r²SCAN run on amorphous InGaZnO4, O atom (bonded to 1 In, 1 Ga and 2 Zn; 3.36 Å from the defect) at an O vacancy (charge +2; the missing O was bonded to 1 In, 1 Ga and 1 Zn; nearest metals Ga at 2.1 Å, Zn at 2.1 Å, In at 2.5 Å, Ga at 3.0 Å and Zn at 3.4 Å) (remark: such values missed their lab check; a learned potential made the glass) finished: ¹⁷O QCC (C_Q) = -2.62 MHz, asymmetry parameter η of the electric field gradient tensor = 0.70